First-principles data

compound  system  method  remark  result
non-crystalline In–Ga–Zn oxide with [In]:[Ga]:[Zn] = 1:4:1  O atom (neighbours Ga at 1.83 Å (which has 4 O), Ga at 1.87 Å (5 O), Ga at 2.01 Å (6 O)), no defects, quench #2, broadening = 1 eV, energy calibrated to expt. ZnO peak  LAK with a full core hole on r2SCAN geometries  not checked against measurements; a learned potential made the glass  X-ray absorption cross-section σ at O K-edge peak 1 of 2 1.37 Mb; O K-edge absorption cross section at the 2nd of 2 peaks 0.66 Mb
amorphous Ga-Zn oxide (Ga:Zn = 5:1)  O atom (neighbours Ga at 1.82 Å (which has 4 O), Ga at 1.85 Å (4 O), Ga at 1.95 Å (5 O)), defect-free, quenched sample 1, 1 eV broadening, energy scale calibrated to ZnO's measured peak  r2SCAN with a full core hole  not checked against measurements; a learned potential made the glass  X-ray absorption cross-section σ at O K-edge peak 1 of 4 1.40 Mb; O K-edge absorption cross section at the 2nd of 4 peaks 0.95 Mb; σ_abs at the 3rd of 4 O K-edge peaks 0.72 Mb; O K-edge absorption cross section at the 4th of 4 peaks 0.38 Mb
In-Ga-O in the amorphous phase (In:Ga at. ratio 2:1)  O atom (neighbours Ga at 1.86 Å (which has 4 O), Ga at 2.08 Å (4 O), In at 2.13 Å (5 O), In at 2.47 Å (6 O); 2.46 Å from the defect) at an O vacancy (charge 0; the missing O was bonded to 1 In and 2 Ga; nearest metals In at 1.8 Å, Ga at 1.8 Å, Ga at 2.7 Å, Ga at 3.0 Å and In at 3.6 Å), broadened by 1 eV, energy scale aligned to the experimental peak of ZnO  r2SCAN with half a core hole  not checked against measurements; a learned potential made the glass; the structure isn't a minimum in HSE06; it may ionize in a larger cell  X-ray absorption cross-section σ at O K-edge peak 1 of 4 1.00 Mb; O K-edge absorption cross section at the 2nd of 4 peaks 0.87 Mb; σ_abs at the 3rd of 4 O K-edge peaks 0.93 Mb; O K-edge absorption cross section at the 4th of 4 peaks 0.88 Mb
amorphous In-Ga-Zn oxide (In:Ga:Zn = 2:1:3)  O atom (neighbours Ga at 1.86 Å (which has 4 O), Zn at 1.96 Å (4 O), Zn at 2.05 Å (4 O), In at 2.26 Å (6 O)), defect-free, quenched sample 3, 1 eV broadening, energy scale calibrated to ZnO's measured peak  r2SCAN with a full core hole  not checked against measurements; a learned potential made the glass  X-ray absorption cross-section σ at O K-edge peak 1 of 2 1.08 Mb; O K-edge absorption cross section at the 2nd of 2 peaks 0.94 Mb
Ga-Zn-O in the amorphous phase (Ga:Zn at. ratio 1:5)  O atom (neighbours Zn at 2.01 Å (which has 4 O), Zn at 2.01 Å (4 O), Zn at 2.02 Å (4 O), Zn at 2.06 Å (4 O)), no defects, quench #4, broadening = 1 eV, energy calibrated to expt. ZnO peak  LAK with a full core hole on r2SCAN geometries  not checked against measurements; a learned potential made the glass  X-ray absorption cross-section σ at O K-edge peak 1 of 2 1.16 Mb; O K-edge absorption cross section at the 2nd of 2 peaks 0.43 Mb
In-Zn-O in the amorphous phase (In:Zn at. ratio 1:2)  O atom (neighbours Zn at 2.02 Å (which has 5 O), Zn at 2.13 Å (5 O), In at 2.17 Å (5 O), In at 2.19 Å (5 O); 2.45 Å from the defect) at an O vacancy (charge 0; the missing O was bonded to 2 In and 3 Zn; nearest metals Zn at 2.0 Å, In at 2.0 Å, Zn at 2.1 Å, In at 2.2 Å and Zn at 2.5 Å), broadened by 1 eV, energy scale aligned to the experimental peak of ZnO  LAK with a full core hole on r2SCAN geometries  not checked against measurements; a learned potential made the glass; it may ionize in a larger cell  X-ray absorption cross-section σ at O K-edge peak 1 of 2 1.00 Mb; O K-edge absorption cross section at the 2nd of 2 peaks 0.69 Mb
In-Zn-O in the amorphous phase (In:Zn at. ratio 1:1)  O atom (of a hydroxyl; neighbours Zn at 2.13 Å (which has 4 O), In at 2.24 Å (6 O), In at 2.40 Å (5 O); H at 0.990 Å; 0.99 Å from the defect) at interstitial H (charge +1; as a hydroxyl; nearest metals Zn at 2.2 Å, In at 2.6 Å, In at 2.7 Å, In at 2.7 Å and In at 2.9 Å), broadened by 1 eV, energy scale aligned to the experimental peak of ZnO  r2SCAN with a full core hole  not checked against measurements; a learned potential made the glass  X-ray absorption cross-section σ at O K-edge peak 1 of 2 0.90 Mb; O K-edge absorption cross section at the 2nd of 2 peaks 1.24 Mb
non-crystalline In–Ga–Zn oxide with [In]:[Ga]:[Zn] = 3:2:1  O atom (neighbours Ga at 1.88 Å (which has 4 O), Ga at 1.88 Å (4 O), Ga at 2.05 Å (5 O)), no defects, quench #3, broadening = 1 eV, energy calibrated to expt. ZnO peak  LAK with a full core hole on r2SCAN geometries  not checked against measurements; a learned potential made the glass  X-ray absorption cross-section σ at O K-edge peak 1 of 3 0.88 Mb; O K-edge absorption cross section at the 2nd of 3 peaks 0.90 Mb; σ_abs at the 3rd of 3 O K-edge peaks 0.94 Mb